Computed values

ordered Cs0.5Rb0.5Al0.5Ga0.5S2 [C2] was studied in r2SCAN, where its average distance from Al to its 4 nearest neighbors equals 2.259 Å and its average distance from Ga to its 4 nearest neighbors equals 2.284 Å.
MnTa2 [I4/mmm] was studied in HSE03+SOC, where its mean density of states in a window of roughly ±0.2 eV centred on E_F equals 0.273 states/eV per atom and its average electron speed at the Fermi level equals 7.298 10⁵ m/s.